- O vacancy with added H near the interface of monoclinic HfO2(001) on amorphous SiO2, within monoclinic HfO2, 5.9 Å away from interface no. 1: TASK (remark: one site in one model; a metastable level in HSE06; includes a wider rearrangement of the stack; its depth differs with its charge; the same calculation in HSE06 missed its lab check) transition level above valence band of monoclinic HfO2 (0/-1) 4.70 eV